Simulation summary

fluorinated cubic bixbyite In₂O₃(111) (bridging F: 3.4 nm⁻²), etch step *InF + HF(g) → *InF-F + H (on 1 O) (HF splitting its H-F bond), at a site with one In that starts bonded to O at 2.15, O at 2.16, O at 2.20, O at 2.25, O at 2.27 and F at 2.28 Å, 1.78 nm² cell | r²SCAN+rVV10 | newly formed In–F bond distance in the product state 2.04 angstrom